Simulation summary

| crystal | symmetry | system | functional | result |
|---|---|---|---|---|
| NiAg$_5$In$_4$ | C2/m | (001) biaxial strain, ε = -1.2% | r2SCAN+SOC | density of states within about 0.2 eV of the Fermi level 0.399 states/eV per atom |
| CoNb6 | I4/mmm | -0.75% uniaxial strain along [001] | PET-MAD-S 1.6 (machine-learned potential) | energy relative to the unstrained cell 0.478 meV/atom; uniaxial stress, positive in tension -1.150 GPa |